Calculated properties

LaIr2In2 in I4/mmm by DFT-r2SCAN → calculated band gap E_g 0.00 eV